We ran rVV10 on a two-dimensional (2D) nanosheet of Hf3S4SeTe (space group Cm, no. 8) (1-layer) and found that its electron affinity is 5.03 eV. We ran r²SCAN+D3(BJ) on a two-dimensional (2D) nanosheet of Hf2VSnS8 (space group P2/m, no. 10) (2-layer) and found that its electron affinity is 6.30 eV. We ran PBEsol+U on the (100) surface of UO3 (space group P212121) (5.2 Å film) and found that its electron affinity is 4.81 eV. When a (001) slab of InCrO3 (space group Pnma, no. 62) (7.7 Å thin film) is calculated with HISS (remark: not the ground state), the electron affinity is 3.72 eV. When a (100) slab of KMnCl3 (space group P4/mbm, no. 127) (6.9 Å thin film) is calculated with HSE06 (remark: not the ground state), the electron affinity is 2.03 eV. We ran r²SCAN+rVV10 on a (11-20) slab of ordered Si0.5Sn0.5 (space group P63mc, no. 186) (6.3-Å-thick slab passivated with hydrogen) and found that its electron affinity is 3.00 eV. When a (110) slab of Ag2HgGeSe2Te2 (space group Fmm2, no. 42) (15.3 Å thin film) is calculated with r²SCAN, the electron affinity is 4.42 eV. We ran PBEsol+D3 on a (110) slab of Al2GeTe (space group I-42d, no. 122) (10.5 Å thin film) and found that its electron affinity is 4.41 eV. When a (10-10) slab of NaSrBi (film thickness ~7 Å, plane indexed on the ordered lattice, Ba replacing the outermost Sr atoms) is calculated with r²SCAN, the electron affinity is 2.16 eV. When the (100) surface of Li2ZrO3 (space group Cmmm) (8.4 Å film) is calculated with LDA, the electron affinity is 1.76 eV. When a (100) slab of Cu2O (space group Cmcm, no. 63) (3.7 Å thin film) is calculated with vdW-DF3-opt2, the electron affinity is 4.43 eV. In the lab, Cu2O (Pn-3m) shows an electron affinity of 3.1 eV (approximate value). We ran r²SCAN+D3(BJ) on the (11-20) surface of BaMgAsH (space group P3m1) (9.0 Å film) and found that its electron affinity is 2.21 eV. We ran TASK on the (101) surface of BaCaPb (space group P4/nmm) (8.9 Å film) and found that its electron affinity is 3.06 eV. We ran HSE06 on a two-dimensional (2D) nanosheet of MnTeMoO6 (space group P21212, no. 18) (2-layer) (remark: not the ground state) and found that its electron affinity is 4.63 eV. We ran HSEsol on a (001) slab of SrPtH4 (space group Immm, no. 71) (14.0 Å thin film) and found that its electron affinity is 4.03 eV. When a two-dimensional (2D) nanosheet of Mg2MnI6 is calculated with HISS, the electron affinity is 2.63 eV. When a two-dimensional (2D) nanosheet of Zr4SnSe10 (space group C2/m, no. 12) (2-layer) is calculated with r²SCAN+D3(BJ), the electron affinity is 5.47 eV. We ran HSE06 on a (100) slab of ordered Mg0.5Zn0.5Te (space group Pna21, no. 33) (11.4 Å thin film) and found that its electron affinity is 3.11 eV. When the (100) surface of RaAgSF (space group P4/nmm) (4.3 Å film) is calculated with HSE06, the electron affinity is 2.51 eV. We ran LDA on a (010) slab of ordered In0.5Al0.5S (space group Ima2, no. 46) (13.5 Å thin film) and found that its electron affinity is 3.83 eV. We ran GAM on the (010) surface of CsAu2P (space group Cmcm) (14.4 Å film) and found that its electron affinity is 1.95 eV. We ran HSE12s on a (100) slab of FrNa2P (space group Pmmn, no. 59) (9.9 Å thin film) and found that its electron affinity is 2.34 eV. We ran r²SCAN on a (11-20) slab of CaCuSb (space group P63/mmc, no. 194) (4.4 Å thin film) and found that its electron affinity is 2.95 eV. We ran HSE06 on a (100) slab of ordered Sc0.2In0.8N (space group I4/m, no. 87) (3.6 Å thin film) (remark: doubtful) and found that its electron affinity is 4.41 eV.